First-principles data

α-cristobalite SiO2(101) with 4.9 single silanols per nm², reaction O-Zr(C5H5)(NMe2)(OH)* + H2O → O-Zr(C5H5)(OH)2* + HNMe2 (co-reactant's ligand exchange; following O-H* + ZrCp(NMe2)3 → O-Zr(C5H5)(NMe2)2* + HNMe2 and then O-Zr(C5H5)(NMe2)2* + H2O → O-Zr(C5H5)(NMe2)(OH)* + HNMe2; the grafted Zr is bonded to one O of the surface), 1.63 nm² cell by rev-vdW-DF2//r²SCAN+rVV10 (remark: r2SCAN+rVV10 missed its lab check on barriers) => energy barrier relative to the adsorbed reactants 0.38 eV, ΔE‡ relative to separated reactants -0.32 eV, activation barrier for the reverse reaction, starting from the adsorbed products 0.89 eV, overall activation energy (maximum energy increase from any state to any later state, including desorption) 0.72 eV
β-Si3N4(0001) with 6.0 NH2 and 6.0 NH per nm², etch step (*N)2(*NH)Ti(NH2) + HCl(g) → (*N)2(*NH)TiCl + NH3(g) (HCl replacing NH2; Ti in place of the reacting Si atom), 1.50 nm² cell by HSE06-D3(BJ)//r²SCAN+rVV10 with a ωB97M-V cluster correction (remark: r2SCAN+rVV10 missed its lab check on barriers; a higher saddle may lie on the way; the saddle covers only a later part of the step) => Ea from the start of the path 0.13 eV, E(TS) − E(separated reactants) -1.28 eV, overall activation energy (maximum energy rise from any state to any later state, desorption included) 0.14 eV